| Crystal | Space group | Case | measured | Functional | Remark | Result |
|---|---|---|---|---|---|---|
| Sc3Ru2Co(010) surface | Cmmm, No. 65 | thickness t = 19.9 Å | - | r2SCAN | - | vacuum work function 4.18 eV |
| L21 VNi2Al(110) surface | - | thickness t = 4.1 Å | - | LDA | - | vacuum work function 4.91 eV |
| CeY3S6(010) surface | P21/m, No. 11 | thickness t = 3.9 Å | - | MACE-MPA-0 (machine-learned potential) | - | γ_surf 0.42 J/m² |
| Ti6NbMoC4 | R3m | neutral Ti vacancy (site 2 of 2), 24-atom cell | - | PBEsol | - | DOS within ~0.4 eV of E_F 0.654 states/eV per atom |
| Sr3SeTe2 | P-3m1 | - | - | MVS | - | computed maximum gap around the Fermi energy 2.438 eV; computed electronic gap between occupied and empty levels 2.438 eV |
| ScMnPt2 | I4/mmm, No. 139 | - | - | PBEsol | without LO-TO splitting | highest Γ-point phonon frequency 270 cm⁻¹ |
| LiGaSi2O6 clinopyroxene | C2/c, No. 15 | Sb(Si), 1 out of 8 | - | AM05 | doubtful: it includes the strain energy of another functional's geometry | energy of substitution 6.46 eV |
| La3GaSi(010) surface | P21/m, No. 11 | thickness t = 9.7 Å | - | MS-PBEl | doubtful: it includes the strain energy of another functional's geometry | γ_surf 0.86 J/m² |
| MoCr3Rh4(100) surface | I4/mmm, No. 139 | thickness t = 7.5 Å | - | PBEsol | not the ground state; doubtful | vacuum work function 4.70 eV |
| Zr2BTe | P63/mmc, No. 194 | - | - | r2SCAN | - | a 3.662 Å; unit cell dimension c 13.37 Å |
| TiV3(100) surface | P4/nmm, No. 129 | thickness t = 8.9 Å | - | r2SCAN | - | DOS within ~0.2 eV of E_F 1.215 states/eV per atom |
| K3TiNb2O9 | P-3m1, No. 164 | - | - | r2SCAN | - | a 5.620 Å; unit cell dimension c 6.885 Å |
| PdHgRh2O6 | Cmmm | S substituting for O (2-fold site), 1 in 18 | - | LDA | - | DOS within ~0.4 eV of E_F 0.632 states/eV per atom |
| NaAlSe2(001) surface | C2/m, No. 12 | thickness t = 11.3 Å | - | HISS | doubtful: it includes the strain energy of another functional's geometry | γ_surf 0.48 J/m² |
| Rh6Al6Si2Ge | R-3 | - | - | r²SCAN+D3(BJ)-ATM | - | DOS within ~0.4 eV of E_F 0.374 states/eV per atom |
| Zr3Ir2RhAl3 | P31m, No. 157 | neutral C(i), supercell of 27 atoms | - | v2-sregTM | - | DOS within ~0.4 eV of E_F 0.546 states/eV per atom |
| Mg2CdHgTe4 | P3m1 | (11-20) surface, 4.6 Å film | - | HSE06 | - | computed smallest valence-to-conduction band gap at the same k-point 3.002 eV |
| Mo2STe3 | C2/m | sheet, 3 layers | - | LDA | doubtful | ionization potential 5.07 eV |
| Mg2ZnCdS4 | Cm, No. 8 | - | - | PBEsol | - | crystal density 3.316 g/cm3; mean nearest-neighbour (NN) spacing 2.393 Å; a 13.22 Å; b 3.970 Å; unit cell dimension c 6.873 Å; lattice angle β of the conventional cell 100.1 deg |
| Hf4Sb2AsP(11-20) surface | P-3m1, No. 164 | thickness t = 7.6 Å | - | HISS | doubtful: it includes the strain energy of another functional's geometry | γ_surf 1.60 J/m² |
| CaAg4P2(001) surface | P42/mnm, No. 136 | thickness t = 8.2 Å | - | optB88-vdW | - | DOS within ~0.2 eV of E_F 0.334 states/eV per atom |
| CsRb3Sc4S8 | R3m, No. 160 | - | - | HSE06 | - | formation enthalpy -1.90 eV atom⁻¹ |
| Nb5Mn4Ru(110) surface | P4/mmm, No. 123 | thickness t = 8.6 Å | - | PBEsol | - | γ_surf 2.73 J/m² |
| AlB2-type scandium diboride(10-11) surface | - | thickness t = 4.3 Å | bulk ScB2 (P6/mmm): band gap 0 eV (a metal, no gap) | HSE06 | - | computed band-gap energy 0.00 eV |